We ran LAK on AlLi₆P₃ in No. 119 and found that its heat of formation is -0.75 eV per atom.
We ran r2SCAN on Ag3TaS4 in P-43m and found that its heat of formation is -0.58 eV per atom.